Relaxed structures from a DFT study of a free-standing 0.93 nm diameter [001] nanowire of ZrSi2 (Cmcm); 15 atoms per repeat

They can include metastable forms, forms that only their symmetry keeps from distorting, and reference structures, such as a clean host or a free molecule. Many lattices were held, and may come from another functional.

A wire (10 Si and 5 Zr atoms), relaxed in PBEsol:
15
Lattice="3.664 0 0 0 20 0 0 -10 17.3205" pbc="T F F"
Zr 0.916 5.058 4.554
Si 0.916 6.935 6.32
Si 0.916 3.29 6.548
Si 2.748 5.306 6.46
Si 2.748 1.407 6.925
Zr 2.748 7.212 8.502
Zr 2.748 3.626 8.61
Si 0.916 1.436 8.817
Si 0.916 5.437 9.229
Si 0.916 9.228 9.381
Si 2.748 1.364 10.422
Si 2.748 9.027 10.81
Si 2.748 5.255 10.904
Zr 0.916 3.248 11.084
Zr 0.916 7.17 11.338

A wire (10 Si and 5 Zr atoms), relaxed in r2SCAN:
15
Lattice="3.664 0 0 0 20 0 0 -10 17.3205" pbc="T F F"
Zr 0.916 5.024 4.513
Si 0.916 6.936 6.259
Si 2.748 5.32 6.429
Si 0.916 3.257 6.528
Si 2.748 1.393 6.918
Zr 2.748 7.221 8.487
Zr 2.748 3.635 8.599
Si 0.916 1.421 8.807
Si 0.916 5.448 9.308
Si 0.916 9.274 9.412
Si 2.748 1.33 10.394
Si 2.748 9.069 10.815
Si 2.748 5.248 10.961
Zr 0.916 3.215 11.099
Zr 0.916 7.209 11.374

A wire (10 Si and 5 Zr atoms, net moment 1 μB), relaxed in r2SCAN:
15
Lattice="3.664 0 0 0 20 0 0 -10 17.3205" pbc="T F F"
Zr 0.916 5.03 4.499
Si 0.916 6.941 6.259
Si 2.748 5.308 6.433
Si 0.916 3.27 6.534
Si 2.748 1.395 6.918
Zr 2.748 7.215 8.487
Zr 2.748 3.633 8.604
Si 0.916 1.417 8.808
Si 0.916 5.445 9.307
Si 0.916 9.275 9.412
Si 2.748 1.329 10.391
Si 2.748 9.071 10.814
Si 2.748 5.248 10.963
Zr 0.916 3.214 11.103
Zr 0.916 7.21 11.372
